Simulation summary

According to HSE06 on r2SCAN geometries, a Ga atom (bonded to 4 O; 3.53 Å from the defect) at an O vacancy (charge +2; the missing O was bonded to 3 In and 1 Zn; nearest metals In at 2.2 Å, In at 2.4 Å, In at 2.8 Å, In at 3.3 Å and Zn at 3.5 Å) in a-InGaZnO₄ at a low density of 5.53 g/cm³ (remark: such values missed their lab check; a learned potential made the glass; includes a lasting rearrangement of the glass) has a ⁷¹Ga NMR quadrupolar coupling parameter C_Q of -14.6 MHz.
At the HSE06 on r2SCAN geometries level, a Ga atom (bonded to 4 O; to 5 O without the defect; 2.95 Å from the defect) at an O vacancy (charge 0; the missing O was bonded to 3 Ga; nearest metals Ga at 1.3 Å, Ga at 1.7 Å, Ga at 3.0 Å, Ga at 3.2 Å and Ga at 3.3 Å) in amorphous Ga2O3 (remark: such values missed their lab check; a learned potential made the glass; includes a lasting rearrangement of the glass) shows a ⁷¹Ga NMR quadrupolar coupling parameter C_Q of 19.7 MHz.